DFT results

DFT-r2SCAN gives CuOScTe (P4/nmm) a shear modulus (VRH average) of 35.30 GPa, a modulus of elasticity (Hill average) of 93.57 GPa, an elastic stiffness coefficient c11 of 180.7 GPa, an elastic stiffness coefficient c12 of 52.84 GPa and an elastic stiffness coefficient c13 of 50.57 GPa. DFT-PBEsol gives BaSnSr (F-43m) a shear modulus (VRH average) of 11.90 GPa, a modulus of elasticity (Hill average) of 30.67 GPa, an elastic stiffness coefficient c11 of 46.34 GPa, an elastic stiffness coefficient c12 of 13.02 GPa and an elastic stiffness coefficient c44 of 9.48 GPa. PET-OMat-S (machine-learned potential) gives IrTi4Zn (P4/mmm) a shear modulus (VRH average) of 65.16 GPa, a modulus of elasticity (Hill average) of 168.0 GPa, an elastic stiffness coefficient c11 of 207.5 GPa, an elastic stiffness coefficient c12 of 96.69 GPa, an elastic stiffness coefficient c13 of 111.4 GPa and an elastic stiffness coefficient c33 of 152.0 GPa. MACE-MPA-0+D3(BJ) (machine-learned potential) gives NaAgGa2S4 (I-4) a shear modulus (VRH average) of 15.61 GPa, a modulus of elasticity (Hill average) of 42.50 GPa, an elastic stiffness coefficient c11 of 85.62 GPa, an elastic stiffness coefficient c12 of 47.84 GPa, an elastic stiffness coefficient c13 of 45.77 GPa and an elastic stiffness coefficient c33 of 47.08 GPa. MACE-MPA-0 (machine-learned potential) gives ZrCr2SiC4 (P3m1) a shear modulus (VRH average) of 44.11 GPa, a modulus of elasticity (Hill average) of 116.7 GPa, an elastic stiffness coefficient c11 of 241.7 GPa, an elastic stiffness coefficient c12 of 127.9 GPa, an elastic stiffness coefficient c13 of 96.91 GPa and an elastic stiffness coefficient c33 of 85.91 GPa. MACE-MPA-0 (machine-learned potential) gives AlGe2O6Ta (R-3m) a shear modulus (VRH average) of 69.00 GPa, a modulus of elasticity (Hill average) of 177.4 GPa, a Hill-averaged Poisson ratio of 0.286, a polycrystalline longitudinal sound velocity of 6.159 km s⁻¹, an aggregate shear-wave velocity V_S of 3.373 km s⁻¹ and a Debye temperature Θ_D from the average sound velocity of 485.1 K. DFT-PBEsol gives HI3Rb4 (Cmmm) a shear modulus (VRH average) of 5.31 GPa, a modulus of elasticity (Hill average) of 13.66 GPa, a highest zone-center phonon frequency of the computed cell of 353.2 1/cm, a Hill-averaged Poisson ratio of 0.285, a polycrystalline longitudinal sound velocity of 2.279 km s⁻¹ and an aggregate shear-wave velocity V_S of 1.249 km s⁻¹. DFT-PBEsol predicts that S2Se2Sn5Te (R3m) has a shear modulus (VRH average) of 31.57 GPa, a modulus of elasticity (Hill average) of 79.60 GPa, an elastic stiffness coefficient c11 of 96.85 GPa, an elastic stiffness coefficient c12 of 29.18 GPa, an elastic stiffness coefficient c13 of 42.66 GPa and an elastic stiffness coefficient c33 of 77.04 GPa. PET-OMat-S (machine-learned potential) gives AgAuGa2Se4 (I-4) a shear modulus (VRH average) of 14.00 GPa, a modulus of elasticity (Hill average) of 38.65 GPa, an elastic stiffness coefficient c11 of 71.51 GPa, an elastic stiffness coefficient c12 of 48.96 GPa, an elastic stiffness coefficient c13 of 45.62 GPa and an elastic stiffness coefficient c33 of 64.83 GPa. MACE-MPA-0 (machine-learned potential) gives Mg4SnTe5 (I4/mmm) a shear modulus (VRH average) of 23.57 GPa, a modulus of elasticity (Hill average) of 58.94 GPa, an elastic stiffness coefficient c11 of 69.94 GPa, an elastic stiffness coefficient c12 of 26.66 GPa, an elastic stiffness coefficient c13 of 21.44 GPa and an elastic stiffness coefficient c33 of 74.79 GPa. DFT-PBEsol predicts that Mg4SnS3Se2 (Imm2) has a shear modulus (VRH average) of 40.01 GPa, a modulus of elasticity (Hill average) of 100.2 GPa, a Hill-averaged Poisson ratio of 0.253, a polycrystalline longitudinal sound velocity of 5.560 km s⁻¹ and an aggregate shear-wave velocity V_S of 3.200 km s⁻¹. PET-OMat-S (machine-learned potential) gives Al3GaN2P2 (P3m1) a shear modulus (VRH average) of 51.91 GPa, a modulus of elasticity (Hill average) of 133.6 GPa, an elastic stiffness coefficient c11 of 163.0 GPa, an elastic stiffness coefficient c12 of 58.07 GPa, an elastic stiffness coefficient c13 of 71.72 GPa and an elastic stiffness coefficient c33 of 225.6 GPa.